When TaCl$_5$ on the 2×1 reconstructed Si(100) surface terminated by one F per dimer atom (coverage 0.85 per nm², intact) is calculated with ωB97M-V//r2SCAN+rVV10 (remark: not checked against measurements), the adsorption energy (negative if bound) is -0.92 eV.

When AlHI$_2$ on Al/Ni-terminated NiAl(110) is calculated with RPBE//rev-vdW-DF2 (remark: the same calculation in rev-vdW-DF2 missed its lab check), the adsorption energy E$_{ads}$ (negative = bound) is -1.26 eV and the E$_f$ [reference phases: Al(s), HI(g), H$_2$(g)] is -2.71 eV.

When adsorbed Mo(PF$_3$)$_6$ on Mo(110) is calculated with RPBE//rev-vdW-DF2 (remark: the same calculation in rev-vdW-DF2 missed its lab check), the adsorption energy E$_{ads}$ (negative = bound) is 0.37 eV and the E$_f$ (vs. Mo(s), HF(g), PH$_3$(g), H$_2$(g)) is -7.56 eV.

We ran RPBE-D3//r2SCAN+rVV10 on RuCpEt(CO)2 adsorbed on hydroxylated monoclinic HfO2(-111), with 2.3 terminal OH and 2.3 bridging OH per nm² (coverage 0.76 per nm², intact) (remark: not checked against measurements) and found that its adsorption energy (negative if bound) is -0.94 eV.